Simulation summary

| Compound | System | Functional | Remark | Atoms-in-molecules (AIM) charge on O in the ground state [e] | q_Bader(O) with the core hole (hole charge included) [e] | ΔN_Bader of the adsorbate (core-hole state minus ground state, overestimates charge transfer) |
|---|---|---|---|---|---|---|
| (110) surface of molybdenum with a 2×1 superstructure of oxygen in threefold hollows at half-monolayer coverage | O atom (bonded to C) of intact adsorbed tricarbonyl(2,3-dimethylbutadiene)ruthenium, at a coverage of 0.89/nm² | r2SCAN on r2SCAN+rVV10 geometries | at best metastable, as a reacted form is lower | -1.13 | -0.71 | 0.81 |